Calculated properties

PBE0-D3(BJ) run on gas-phase reaction Mg(SiMe3)2 → Mg(SiMe3) + SiMe3 finished: initial-state Mg-Si bond length for the ligand that is lost = 2.616 Å, total Wiberg-Mayer bond order to the dissociating ligand = 0.54, compliance-based force constant of the bond that breaks = 86 N/m, Bader fragment charge of the leaving ligand before dissociation = -0.67 e, electronic dissociation energy with fragments kept at their geometries in the reactant = 219 kJ mol⁻¹